amorphous InGaZnO_x (In/Ga/Zn molar ratio 1/3/6), Ga atom (bonded to 4 O; 2.43 Å from the defect) at interstitial H (charge +1; as a hydroxyl; nearest metals Zn at 2.2 Å, Zn at 2.4 Å, Ga at 2.4 Å, In at 2.7 Å and Zn at 2.8 Å)
functional: DFT (r2SCAN)
remark: not checked against measurements; a learned potential made the glass; without the cell's charged background, about 0.2 eV higher per unit of positive charge; with the core hole its sign may differ
initial-state contribution to the Ga 1s binding energy shift from the average over Ga atoms in the defect-free film: -0.14 eV
initial-state Ga 1s core-level shift (CLS) from the same atom's binding energy in the pristine structure: 0.06 eV

amorphous Ga-Zn oxide (Ga:Zn = 1:2), Ga atom (bonded to 4 O; 3.12 Å from the defect) at an O vacancy holding two H (charge 0; as two H on metals; the missing O was bonded to 1 Ga and 3 Zn; nearest metals Ga at 1.7 Å, Zn at 2.2 Å, Zn at 2.4 Å, Zn at 2.5 Å and Zn at 3.3 Å)
functional: DFT (r2SCAN)
remark: not checked against measurements; a learned potential made the glass; includes a lasting rearrangement of the glass; with the core hole its sign may differ
initial-state contribution to the Ga 1s binding energy shift from the average over Ga atoms in the defect-free film: -0.42 eV
initial-state Ga 1s core-level shift (CLS) from the same atom's binding energy in the pristine structure: 0.13 eV

amorphous Ga2O3 (a-Ga2O3), Ga atom (bonded to 4 O; 2.64 Å from the defect) at interstitial H (charge -1; as a hydroxyl; nearest metals Ga at 2.4 Å, Ga at 2.6 Å, Ga at 2.6 Å, Ga at 2.7 Å and Ga at 2.8 Å)
functional: DFT (r2SCAN)
remark: not checked against measurements; a learned potential made the glass; metals trap two of the electrons; includes a lasting rearrangement of the glass; without the cell's charged background, about 0.2 eV higher per unit of positive charge; with the core hole its sign may differ
initial-state contribution to the Ga 1s binding energy shift from the average over Ga atoms in the defect-free film: 0.00 eV
initial-state Ga 1s core-level shift (CLS) from the same atom's binding energy in the pristine structure: -0.04 eV

amorphous ternary oxide containing indium and gallium in a mole ratio of 2 to 1, Ga atom (bonded to 4 O; 3.59 Å from the defect) at an O vacancy (charge 0; the missing O was bonded to 2 In and 2 Ga; nearest metals Ga at 1.6 Å, Ga at 1.7 Å, In at 2.6 Å, In at 2.8 Å and Ga at 3.4 Å)
functional: DFT (r2SCAN)
remark: not checked against measurements; a learned potential made the glass; includes a lasting rearrangement of the glass; with the core hole its sign may differ
initial-state contribution to the Ga 1s binding energy shift from the average over Ga atoms in the defect-free film: 0.03 eV
initial-state Ga 1s core-level shift (CLS) from the same atom's binding energy in the pristine structure: 0.12 eV

amorphous InGaZnO_x (In/Ga/Zn molar ratio 1/3/2), Ga atom (bonded to 5 O; to 4 O without the defect; 3.54 Å from the defect) at interstitial H (charge -1; as H on metal; nearest metals Ga at 1.6 Å, Zn at 2.3 Å, Zn at 2.4 Å, Ga at 2.7 Å and Zn at 3.1 Å)
functional: DFT (r2SCAN)
remark: not checked against measurements; a learned potential made the glass; usually not the lowest form at this charge; without the cell's charged background, about 0.2 eV higher per unit of positive charge; with the core hole its sign may differ
initial-state contribution to the Ga 1s binding energy shift from the average over Ga atoms in the defect-free film: -0.47 eV
initial-state Ga 1s core-level shift (CLS) from the same atom's binding energy in the pristine structure: -0.54 eV

amorphous InGaZnO_x (In/Ga/Zn molar ratio 2/1/3), Ga atom (bonded to 5 O; 3.40 Å from the defect) at an O vacancy holding one H (charge -1; as H on metal; the missing O was bonded to 2 In and 2 Zn; nearest metals Zn at 1.7 Å, In at 1.8 Å, Zn at 2.0 Å, In at 2.4 Å and In at 3.5 Å)
functional: DFT (r2SCAN)
remark: not checked against measurements; a learned potential made the glass; it may ionize in a larger cell; metals trap two of the electrons, and in HSE06 such forms are almost never as stable as charge +1; without the cell's charged background, about 0.2 eV higher per unit of positive charge; with the core hole its sign may differ
initial-state contribution to the Ga 1s binding energy shift from the average over Ga atoms in the defect-free film: 0.18 eV
initial-state Ga 1s core-level shift (CLS) from the same atom's binding energy in the pristine structure: 0.14 eV

amorphous In-Ga-Zn oxide (In:Ga:Zn = 4:2:3), Ga atom (bonded to 4 O; 2.71 Å from the defect) at an O vacancy with one H 3.7 Å away (charge -1; as H on metal; the missing O was bonded to 1 In, 1 Ga and 2 Zn; the metals nearest to the vacant site are Zn at 1.6 Å, In at 2.0 Å, In at 2.2 Å, Zn at 2.3 Å and Ga at 3.0 Å)
functional: DFT (r2SCAN)
remark: not checked against measurements; a learned potential made the glass; it may ionize in a larger cell; metals trap two of the electrons, and in HSE06 such forms are almost never as stable as charge +1; without the cell's charged background, about 0.2 eV higher per unit of positive charge; with the core hole its sign may differ
initial-state contribution to the Ga 1s binding energy shift from the average over Ga atoms in the defect-free film: 0.12 eV
initial-state Ga 1s core-level shift (CLS) from the same atom's binding energy in the pristine structure: -0.14 eV

amorphous InGaZnO_x (In/Ga/Zn molar ratio 1/2/1), Ga atom (neighbours O at 1.84, 1.86, 1.97 and 2.06 Å; H at 1.66 Å; nearest metal In at 3.20 Å; 1.66 Å from the defect) at an O vacancy with one H 3.9 Å away (charge -1; as H on metal; the missing O was bonded to 1 In, 2 Ga and 1 Zn; the metals nearest to the vacant site are Ga at 1.8 Å, In at 2.0 Å, In at 2.2 Å, Zn at 2.5 Å and In at 3.2 Å)
functional: DFT (r2SCAN)
remark: not checked against measurements; a learned potential made the glass; the structure isn't a minimum in HSE06; metals trap two of the electrons, and in HSE06 such forms are almost never as stable as charge +1; without the cell's charged background, about 0.2 eV higher per unit of positive charge; with the core hole its sign may differ
initial-state contribution to the Ga 1s binding energy shift from the average over Ga atoms in the defect-free film: -0.12 eV
initial-state Ga 1s core-level shift (CLS) from the same atom's binding energy in the pristine structure: -0.24 eV

amorphous Ga-Zn oxide (Ga:Zn = 2:1), Ga atom (bonded to 4 O; 3.27 Å from the defect) at an O vacancy (charge +2; the missing O was bonded to 3 Ga; nearest metals Ga at 2.5 Å, Ga at 3.3 Å, Zn at 3.3 Å, Zn at 3.4 Å and Ga at 3.5 Å)
functional: DFT (r2SCAN)
remark: not checked against measurements; a learned potential made the glass; includes a lasting rearrangement of the glass; without the cell's charged background, about 0.2 eV higher per unit of positive charge; with the core hole its sign may differ
initial-state contribution to the Ga 1s binding energy shift from the average over Ga atoms in the defect-free film: 0.82 eV
initial-state Ga 1s core-level shift (CLS) from the same atom's binding energy in the pristine structure: 0.47 eV

amorphous ternary oxide containing indium and gallium in a mole ratio of 1 to 5, Ga atom (bonded to 5 O; 3.69 Å from the defect) at interstitial H (charge -1; as H on metal; nearest metals Ga at 1.5 Å, Ga at 2.6 Å, Ga at 2.7 Å, In at 2.8 Å and Ga at 3.1 Å)
functional: DFT (r2SCAN)
remark: not checked against measurements; a learned potential made the glass; usually not the lowest form at this charge; includes a lasting rearrangement of the glass; without the cell's charged background, about 0.2 eV higher per unit of positive charge; with the core hole its sign may differ
initial-state contribution to the Ga 1s binding energy shift from the average over Ga atoms in the defect-free film: -0.17 eV
initial-state Ga 1s core-level shift (CLS) from the same atom's binding energy in the pristine structure: -0.04 eV

amorphous ternary oxide containing gallium and zinc in a mole ratio of 5 to 1, Ga atom (bonded to 5 O; 3.93 Å from the defect) at an O vacancy (charge +2; the missing O was bonded to 3 Ga; nearest metals Ga at 1.8 Å, Ga at 1.9 Å, Ga at 2.6 Å, Ga at 3.2 Å and Ga at 3.3 Å)
functional: DFT (r2SCAN)
remark: not checked against measurements; a learned potential made the glass; includes a lasting rearrangement of the glass; without the cell's charged background, about 0.2 eV higher per unit of positive charge; with the core hole its sign may differ
initial-state contribution to the Ga 1s binding energy shift from the average over Ga atoms in the defect-free film: 0.35 eV
initial-state Ga 1s core-level shift (CLS) from the same atom's binding energy in the pristine structure: 0.32 eV

amorphous ternary oxide containing gallium and zinc in a mole ratio of 1 to 1, Ga atom (bonded to 4 O; to 5 O without the defect; 3.49 Å from the defect) at interstitial H (charge -1; as H on metal; nearest metals Zn at 1.6 Å, Zn at 1.7 Å, Ga at 3.2 Å, Ga at 3.2 Å and Ga at 3.5 Å)
functional: DFT (r2SCAN)
remark: not checked against measurements; a learned potential made the glass; usually not the lowest form at this charge; includes a lasting rearrangement of the glass; without the cell's charged background, about 0.2 eV higher per unit of positive charge; with the core hole its sign may differ
initial-state contribution to the Ga 1s binding energy shift from the average over Ga atoms in the defect-free film: -0.22 eV
initial-state Ga 1s core-level shift (CLS) from the same atom's binding energy in the pristine structure: -0.02 eV

melt-quenched amorphous InGaZnO4 (quench rate 3 K/ps), Ga atom (neighbours O at 1.82, 1.84, 1.88 and 1.89 Å; nearest metal Zn at 3.11 Å; 2.24 Å from the defect) at interstitial H (charge +1; as a hydroxyl; nearest metals Ga at 2.2 Å, Zn at 2.4 Å, Zn at 2.4 Å, Zn at 2.5 Å and In at 2.7 Å)
functional: DFT (r2SCAN)
remark: not checked against measurements; a learned potential made the glass; without the cell's charged background, about 0.2 eV higher per unit of positive charge; with the core hole its sign may differ
initial-state contribution to the Ga 1s binding energy shift from the average over Ga atoms in the defect-free film: 0.22 eV
initial-state Ga 1s core-level shift (CLS) from the same atom's binding energy in the pristine structure: 0.44 eV

amorphous InGaZnO_x (In/Ga/Zn molar ratio 3/1/2), Ga atom (bonded to 4 O; 3.77 Å from the defect) at interstitial H (charge -1; as H on metal; nearest metals Zn at 1.6 Å, Zn at 1.8 Å, Zn at 3.0 Å, Zn at 3.6 Å and Ga at 3.7 Å)
functional: DFT (r2SCAN)
remark: not checked against measurements; a learned potential made the glass; usually not the lowest form at this charge; includes a lasting rearrangement of the glass; without the cell's charged background, about 0.2 eV higher per unit of positive charge; with the core hole its sign may differ
initial-state contribution to the Ga 1s binding energy shift from the average over Ga atoms in the defect-free film: -0.13 eV
initial-state Ga 1s core-level shift (CLS) from the same atom's binding energy in the pristine structure: 0.06 eV

amorphous InGaZnO_x (In/Ga/Zn molar ratio 1/4/1), Ga atom (bonded to 4 O; 3.53 Å from the defect) at interstitial H (charge +1; as a hydroxyl; nearest metals Ga at 2.4 Å, In at 2.8 Å, Ga at 2.8 Å, Ga at 3.0 Å and In at 3.1 Å)
functional: DFT (r2SCAN)
remark: not checked against measurements; a learned potential made the glass; without the cell's charged background, about 0.2 eV higher per unit of positive charge; with the core hole its sign may differ
initial-state contribution to the Ga 1s binding energy shift from the average over Ga atoms in the defect-free film: 0.35 eV
initial-state Ga 1s core-level shift (CLS) from the same atom's binding energy in the pristine structure: 0.10 eV

amorphous InGaZnO_x (In/Ga/Zn molar ratio 2/3/1), Ga atom (neighbours O at 1.90, 1.91, 1.92, 1.98, 2.18 and 2.28 Å; nearest metal In at 2.93 Å; 2.86 Å from the defect) at interstitial H (charge +1; as a hydroxyl; nearest metals Ga at 2.4 Å, Ga at 2.5 Å, In at 2.7 Å, Ga at 2.9 Å and Ga at 3.0 Å)
functional: DFT (r2SCAN)
remark: not checked against measurements; a learned potential made the glass; without the cell's charged background, about 0.2 eV higher per unit of positive charge; with the core hole its sign may differ
initial-state contribution to the Ga 1s binding energy shift from the average over Ga atoms in the defect-free film: 0.29 eV
initial-state Ga 1s core-level shift (CLS) from the same atom's binding energy in the pristine structure: 0.44 eV